Simulation summary

[r2SCAN+U+rVV10] MoB2O6 (Pbcm, No. 57): ρ = 3.18 g/cm3, energy above the convex hull of competing phases = 72 meV atom⁻¹
[DFT-r2SCAN] ScHfN2 (R-3m, No. 166): E_f = -2.11 eV per atom